Calculated properties

[PBEsol on r²SCAN+rVV10 geometries] free-standing (101) slab of tetragonal (P42/nmc) Hf₀.₅Zr₀.₅O₂ with 6 cation layers, indexed on a 3.6 × 3.6 × 5.2 Å cell, Hf and Zr in alternate planes, bare, doped with 1 Ge for Hf per 45 Å² cell, dopants in the second cation layer (remark: the same calculation in r2SCAN+rVV10 missed its lab check): segregation energy from the film's middle (negative if favorable) = 0.010 eV per Ge
[LDA on r²SCAN+rVV10 geometries] a free-standing (-111) film of 6 cation layers cut from monoclinic (P21/c) ZrO2, bare, doped with 1 Ge for Zr per 44 Å² cell, dopants in the second cation layer (remark: the same calculation in r2SCAN+rVV10 missed its lab check): segregation energy from the film's middle (negative if favorable) = -0.050 eV per Ge